{"compound": "hexagonal La2O3", "space_group": "P-3m1", "system": "interstitial O, charge -1, spin 1/2, about C2h symmetry, nucleus: La with 8 O at 2.39 to 2.83 Å, 2.69 Å from the atom with the most spin, mean of 2 alike", "method": "HSE06", "remark": "this charge is never the stable one; the isotropic part lacks core polarization", "isotropic HFCC for lanthanum-139 [MHz]": -17.6, "axial component T of the ¹³⁹La A-tensor (A∥ = a_iso + 2T) [MHz]": 2.78}